DFT results

Crystal & System & Theory & Remark & E$_{des}$ of the gaseous product [eV] \\
\hline
amorphous SiO$_2$ with an areal fluorine density of 4.1 atoms/nm² & etch step (*O)SiF3 + FNO(g) → *ONO + SiF4(g) (FNO breaking the last Si-O back bond; once the site has reacted with 2 HF), reacting Si initially has nearest neighbors F at 1.56, 1.57 and 1.57 Å and O at 1.60 Å and loses its bond to the one at 1.60 Å, 1.45 nm² cell & rev-vdW-DF2//r²SCAN+rVV10 & not checked against measurements; a better way to the gas may need less; one patch of a glass that a learned potential made; one site of one small amorphous model; the surface is metastable, as it has a lower form & 0.04 \\